First-principles data

When Nb3Cu in Pm-3n is calculated with PET-OMAD-S (machine-learned potential), the longitudinal acoustic velocity (polycrystalline average) is 4.916 km s⁻¹, the polycrystalline transverse sound velocity is 2.260 km s⁻¹ and the ΘD (elastic) is 299.8 K.

We ran PET-OMat-S (machine-learned potential) on Ba2HfPtO6 in Fm-3m and found that its longitudinal acoustic velocity (polycrystalline average) is 5.662 km s⁻¹, its polycrystalline transverse sound velocity is 3.215 km s⁻¹ and its ΘD (elastic) is 440.9 K.

When Ba2TiSnSe6 in Fm-3m is calculated with MACE-MPA-0 (machine-learned potential), the longitudinal acoustic velocity (polycrystalline average) is 3.340 km s⁻¹, the polycrystalline transverse sound velocity is 1.648 km s⁻¹ and the ΘD (elastic) is 180.4 K.

When ordered SiTe0.5S1.5 in C2 is calculated with PBEsol, the longitudinal acoustic velocity (polycrystalline average) is 3.807 km s⁻¹, the polycrystalline transverse sound velocity is 2.276 km s⁻¹ and the ΘD (elastic) is 257.2 K.

When EuNi3 in R-3m is calculated with r2SCAN, the longitudinal acoustic velocity (polycrystalline average) is 4.047 km s⁻¹, the polycrystalline transverse sound velocity is 2.155 km s⁻¹ and the ΘD (elastic) is 279.1 K.

When Cu3AuN in Pm-3m is calculated with PET-OMAD-S (machine-learned potential), the longitudinal acoustic velocity (polycrystalline average) is 4.548 km s⁻¹, the polycrystalline transverse sound velocity is 2.153 km s⁻¹ and the ΘD (elastic) is 318.0 K.

We ran PET-OMAD-S (machine-learned potential) on In4Ga2As3PSb2 in P1 and found that its longitudinal acoustic velocity (polycrystalline average) is 3.973 km s⁻¹, its polycrystalline transverse sound velocity is 2.149 km s⁻¹ and its ΘD (elastic) is 236.0 K.

We ran PBEsol on ordered Al1.5Ga0.5S3 in P1 and found that its longitudinal acoustic velocity (polycrystalline average) is 4.957 km s⁻¹, its polycrystalline transverse sound velocity is 3.000 km s⁻¹ and its ΘD (elastic) is 356.1 K.

When Pt6AuMn in Fm-3m is calculated with PET-OMat-S (machine-learned potential) (remark: not the ground state), the longitudinal acoustic velocity (polycrystalline average) is 3.570 km s⁻¹, the polycrystalline transverse sound velocity is 1.560 km s⁻¹ and the ΘD (elastic) is 209.5 K.

We ran PET-MAD-S 1.6+D3(BJ) (machine-learned potential) on LiNbRhTl in F-43m and found that its longitudinal acoustic velocity (polycrystalline average) is 4.257 km s⁻¹, its polycrystalline transverse sound velocity is 1.886 km s⁻¹ and its ΘD (elastic) is 252.1 K.

When ordered Ga0.25Al0.75P0.75Sb0.25 in Amm2 is calculated with PBEsol, the longitudinal acoustic velocity (polycrystalline average) is 6.201 km s⁻¹, the polycrystalline transverse sound velocity is 3.486 km s⁻¹ and the ΘD (elastic) is 410.0 K.

We ran MACE-MPA-0 (machine-learned potential) on MgLa3N in Pm-3m and found that its longitudinal acoustic velocity (polycrystalline average) is 3.848 km s⁻¹, its polycrystalline transverse sound velocity is 2.127 km s⁻¹ and its ΘD (elastic) is 233.5 K.

When Ba2ZnGe in Fm-3m is calculated with HSE06, the longitudinal acoustic velocity (polycrystalline average) is 3.281 km s⁻¹, the polycrystalline transverse sound velocity is 2.011 km s⁻¹ and the ΘD (elastic) is 205.0 K.

In experiments on HgTe (F-43m), the longitudinal speed of sound is 2.76 km/s (298 K) and the Debye temperature is 147 K. We ran PBEsol on HgTe in F-43m and found that its longitudinal acoustic velocity (polycrystalline average) is 2.781 km s⁻¹, its polycrystalline transverse sound velocity is 1.346 km s⁻¹ and its ΘD (elastic) is 138.2 K.

When CsK3Pb4O6 in R3 is calculated with PBEsol, the longitudinal acoustic velocity (polycrystalline average) is 2.419 km s⁻¹, the polycrystalline transverse sound velocity is 1.360 km s⁻¹ and the ΘD (elastic) is 159.1 K.

We ran PBEsol on Ta2HfNbC2 in P-1 and found that its longitudinal acoustic velocity (polycrystalline average) is 5.233 km s⁻¹, its polycrystalline transverse sound velocity is 2.726 km s⁻¹ and its ΘD (elastic) is 375.7 K.

When WRuSiGe3 in Amm2 is calculated with PBEsol, the longitudinal acoustic velocity (polycrystalline average) is 5.435 km s⁻¹, the polycrystalline transverse sound velocity is 2.967 km s⁻¹ and the ΘD (elastic) is 404.3 K.

When HfRuIrAl in F-43m is calculated with PBEsol, the longitudinal acoustic velocity (polycrystalline average) is 5.390 km s⁻¹, the polycrystalline transverse sound velocity is 3.007 km s⁻¹ and the ΘD (elastic) is 404.0 K.

When YTiB4 in Pmmm is calculated with r2SCAN, the longitudinal acoustic velocity (polycrystalline average) is 9.542 km s⁻¹, the polycrystalline transverse sound velocity is 6.109 km s⁻¹ and the ΘD (elastic) is 916.4 K.

When Ba2ScSbO6 in Fm-3m is calculated with PET-OMAD-S (machine-learned potential), the longitudinal acoustic velocity (polycrystalline average) is 6.420 km s⁻¹, the polycrystalline transverse sound velocity is 3.764 km s⁻¹ and the ΘD (elastic) is 518.1 K.

We ran PBEsol on NbRu3Al2 in Cmmm and found that its longitudinal acoustic velocity (polycrystalline average) is 6.601 km s⁻¹, its polycrystalline transverse sound velocity is 3.586 km s⁻¹ and its ΘD (elastic) is 494.4 K.

When half-Heusler ZrNiGe in F-43m is calculated with PET-OMat-S (machine-learned potential), the longitudinal acoustic velocity (polycrystalline average) is 5.758 km s⁻¹, the polycrystalline transverse sound velocity is 3.244 km s⁻¹ and the ΘD (elastic) is 418.5 K.

When In5GaAs3PSb2 in P1 is calculated with MACE-MPA-0+D3(BJ) (machine-learned potential), the longitudinal acoustic velocity (polycrystalline average) is 3.915 km s⁻¹, the polycrystalline transverse sound velocity is 1.958 km s⁻¹ and the ΘD (elastic) is 212.6 K.

When NbTa2VC2 in Pm is calculated with PBEsol, the longitudinal acoustic velocity (polycrystalline average) is 5.959 km s⁻¹, the polycrystalline transverse sound velocity is 3.209 km s⁻¹ and the ΘD (elastic) is 453.9 K.

When RhNiCu in P3m1 is calculated with PBEsol, the longitudinal acoustic velocity (polycrystalline average) is 5.831 km s⁻¹, the polycrystalline transverse sound velocity is 3.105 km s⁻¹ and the ΘD (elastic) is 451.4 K.

We ran PBEsol on Y6Pt3Al2Ga in C2 and found that its longitudinal acoustic velocity (polycrystalline average) is 3.990 km s⁻¹, its polycrystalline transverse sound velocity is 1.924 km s⁻¹ and its ΘD (elastic) is 228.3 K.

When Sr2Ge in Fm-3m is calculated with PET-OMAD-S (machine-learned potential), the longitudinal acoustic velocity (polycrystalline average) is 3.251 km s⁻¹, the polycrystalline transverse sound velocity is 1.794 km s⁻¹ and the ΘD (elastic) is 180.2 K.

When ordered IrSn0.5Ge0.5Te4 in P-1 is calculated with r2SCAN, the longitudinal acoustic velocity (polycrystalline average) is 2.898 km s⁻¹, the polycrystalline transverse sound velocity is 1.515 km s⁻¹ and the ΘD (elastic) is 167.0 K.

We ran PET-MAD-S 1.6 (machine-learned potential) on ZrGa7 in Fm-3m and found that its longitudinal acoustic velocity (polycrystalline average) is 4.203 km s⁻¹, its polycrystalline transverse sound velocity is 2.075 km s⁻¹ and its ΘD (elastic) is 267.6 K.

We ran r2SCAN on ordered Ga0.2Al0.8As0.8Sb0.2 in Imm2 and found that its longitudinal acoustic velocity (polycrystalline average) is 5.541 km s⁻¹, its polycrystalline transverse sound velocity is 3.198 km s⁻¹ and its ΘD (elastic) is 365.9 K.

We ran MACE-MPA-0 (machine-learned potential) on Zr3SiC in Pm-3m and found that its longitudinal acoustic velocity (polycrystalline average) is 5.912 km s⁻¹, its polycrystalline transverse sound velocity is 2.981 km s⁻¹ and its ΘD (elastic) is 380.8 K.

We ran PBEsol on Cu4Si in Cmmm and found that its longitudinal acoustic velocity (polycrystalline average) is 5.181 km s⁻¹, its polycrystalline transverse sound velocity is 2.378 km s⁻¹ and its ΘD (elastic) is 342.2 K.